Within MACE-MPA-0 (machine-learned potential), Sb2O2S [Pnnm] is found to have a highest zone-center phonon frequency of the computed cell of 577.9 cm⁻¹.
pyrite-type silica was studied in r2SCAN, where its highest zone-center phonon frequency of the computed cell equals 832.4 cm⁻¹.
BaCuSn3 [I4mm] was studied in PBEsol, where its highest zone-center phonon frequency of the computed cell equals 179.4 cm⁻¹.
NaHSe (sodium hydrogen selenide) [Cc, no. 9] was studied in r2SCAN, where its highest zone-center phonon frequency of the computed cell equals 2377 cm⁻¹.
Within r2SCAN, KRb₃Sr₄Bi₃As [I4mm, no. 107] is found to have a highest zone-center phonon frequency of the computed cell of 151.7 cm⁻¹ and an alloy formation enthalpy from the I4mm parent compounds KRb₃Sr₄Bi₄ and KRb₃Sr₄As₄ of 8.783 meV/atom.
Within LDA, SrCa₂SnO [P4/mmm, no. 123] is found to have a highest zone-center phonon frequency of the computed cell of 396.3 cm⁻¹.
Within PBEsol, rock-salt CaO [Fm-3m] is found to have a highest zone-center phonon frequency of the computed cell of 274.2 cm⁻¹.
Within r2SCAN, Mg₃HfTi₂Ir₃Ga₃ [Imm2, no. 44] is found to have a highest zone-center phonon frequency of the computed cell of 367.8 cm⁻¹ and an alloy formation enthalpy from the F4̄3m parent compounds MgTiIrGa and MgHfIrGa of 1.188 meV/atom.
SrPbO2 [Pmmn] was studied in PBEsol, where its highest zone-center phonon frequency of the computed cell equals 602.2 cm⁻¹.
Within SevenNet-0 (machine-learned potential), TaNbP4 [P1] is found to have a highest zone-center phonon frequency of the computed cell of 344.0 cm⁻¹.
NaAlTe₂ [I4/mcm, no. 140] was studied in r2SCAN, where its highest zone-center phonon frequency of the computed cell equals 344.2 cm⁻¹.
HfNb₂Ni₆Ga₃ [Immm, no. 71] was studied in SevenNet-l3i5 (machine-learned potential), where its highest zone-center phonon frequency of the computed cell equals 217.3 cm⁻¹.
Within r2SCAN+D3(BJ), ZnPbBr₄ [P2/m, no. 10] is found to have a highest zone-center phonon frequency of the computed cell of 162.3 cm⁻¹.
Within HSE06, Sr2Pd2Mn2Si3Ge [C2] (remark: doubtful) is found to have a highest zone-center phonon frequency of the computed cell of 324.3 cm⁻¹ and an alloy formation enthalpy from the I4̄m2 parent compounds SrPdMnGe₂ and SrPdMnSi₂ of -0.578 meV/atom.
CdZn₂TeSe₂ [Cm, no. 8] was studied in PBEsol, where its highest zone-center phonon frequency of the computed cell equals 214.9 cm⁻¹.
Within PET-OMAD-S (machine-learned potential), Ca₂Hf₃ZrIr₄ [C222, no. 21] is found to have a highest zone-center phonon frequency of the computed cell of 231.9 cm⁻¹ and an alloy formation enthalpy from the I4/mmm parent compounds CaHf₂Ir₂ and CaZr₂Ir₂ of 0.894 meV/atom.
RbAsCl3F [P1] was studied in r2SCAN, where its highest zone-center phonon frequency of the computed cell equals 635.9 cm⁻¹ and its alloy formation enthalpy from the C2 parent compounds RbAsF₄ and RbAsCl₄ equals -3.818 meV/atom.
Within r2SCAN+D4, Cs6AgAuO2 [P-6m2] is found to have a highest zone-center phonon frequency of the computed cell of 322.0 cm⁻¹ and an alloy formation enthalpy from the P63/mmc parent compounds Cs₃AuO and Cs₃AgO of 1.350 meV/atom.
BeS (beryllium sulfide) [P4₂/mnm, no. 136] was studied in PBEsol, where its highest zone-center phonon frequency of the computed cell equals 629.9 cm⁻¹.
Within Hartree-Fock, K₂Na₂OSe [P4mm, no. 99] is found to have a highest zone-center phonon frequency of the computed cell of 286.0 cm⁻¹.
CuHg2GaTe3S [Cm] was studied in r2SCAN, where its highest zone-center phonon frequency of the computed cell equals 286.7 cm⁻¹ and its alloy formation enthalpy from the I4̄2m parent compounds CuHg₂GaTe₄ and CuHg₂GaS₄ equals 19.92 meV/atom.
Within r2SCAN, HfZrO₄ (HZO) [P4̄m2, no. 115] (1:1 superlattice) is found to have a highest zone-center phonon frequency of the computed cell of 659.8 cm⁻¹.
Rb2Au2SeS [Amm2] was studied in PET-OMat-S (machine-learned potential), where its highest zone-center phonon frequency of the computed cell equals 331.7 cm⁻¹.
Within r2SCAN, PbTiO₃ (lead titanate) [Pnma, no. 62] (cell parameters taken from CaTiO₃) is found to have a highest zone-center phonon frequency of the computed cell of 912.9 cm⁻¹.
GeBr₂ (germanium dibromide) [P3̄m1, no. 164] was studied in rVV10, where its highest zone-center phonon frequency of the computed cell equals 183.0 cm⁻¹.
In₃GaAsP₃ [Pm, no. 6] was studied in PET-OMAD-S+D3(BJ) (machine-learned potential), where its highest zone-center phonon frequency of the computed cell equals 355.5 cm⁻¹ and its alloy formation enthalpy from the Pmm2 parent compounds In₃GaP₄ and In₃GaAs₄ equals 2.351 meV/atom.
Within r2SCAN, kesterite CuAgZnSnS₄ is found to have a highest zone-center phonon frequency of the computed cell of 329.9 cm⁻¹ and an alloy formation enthalpy from the I4̄ parent compounds Cu₂ZnSnS₄ and Ag₂ZnSnS₄ of 11.57 meV/atom.
Y2CO [R-3m] was studied in SevenNet-0 (machine-learned potential), where its highest zone-center phonon frequency of the computed cell equals 465.9 cm⁻¹.
Mg₄SSe₃ [Amm2, no. 38] was studied in SevenNet-l3i5 (machine-learned potential), where its highest zone-center phonon frequency of the computed cell equals 309.1 cm⁻¹.
Zr₂AsPTeSe [Cm, no. 8] was studied in MACE-MPA-0 (machine-learned potential), where its highest zone-center phonon frequency of the computed cell equals 256.2 cm⁻¹ and its alloy formation enthalpy from the Imm2 parent compounds Zr₂As₂TeSe and Zr₂P₂TeSe equals 5.720 meV/atom.
NaAcSbH [P6̄m2, no. 187] was studied in PBEsol, where its highest zone-center phonon frequency of the computed cell equals 877.4 cm⁻¹.
Within r2SCAN, Ca₄Sc₄Ga₂O₁₃ [I4̄2m, no. 121] is found to have a highest zone-center phonon frequency of the computed cell of 716.5 cm⁻¹ and an alloy formation enthalpy from the I4̄3m parent compounds Ca₄Sc₆O₁₃ and Ca₄Ga₆O₁₃ of 3.249 meV/atom.